At the HSE06 on r2SCAN geometries level, an In atom (neighbours O at 1.99, 2.06, 2.14, 2.14 and 2.51 Å; nearest metal In at 3.13 Å; 2.62 Å from the defect) at interstitial H (charge 0; as H on metal; nearest metals Zn at 1.7 Å, In at 2.6 Å, In at 2.8 Å, In at 3.0 Å and Ga at 3.2 Å) in low-density a-InGaZnO4 (ρ = 4.75 g/cm³) (remark: a learned potential made the glass; the structure isn't a minimum in HSE06; this form is never the stable one in HSE06) shows a net s spin on the atom (in its PAW sphere) of -0.004 electrons, a net p spin on the atom (in its PAW sphere) of -0.004 electrons and a net d spin on the atom (in its PAW sphere) of 0.002 electrons.